Calculated properties

| Crystal | Space group | Theory | Result |
|---|---|---|---|
| As1 Cr1 Ge1 O6 | P4_2nm, No. 102 | r²SCAN+U | maximum local magnetic moment 2.40 μ_B; saturation magnetization 0.00 T; E(lowest non-FM order) − E(FM) -4 meV per magnetic atom |
| Fe1 Ge7 Mn8 N16 | P-4, No. 81 | r2SCAN | maximum local magnetic moment 3.79 μ_B; saturation magnetization 0.13 T; modulus of the electron spin polarization P(EF) 100 %; E(lowest non-FM order) − E(FM) -354 meV per magnetic atom |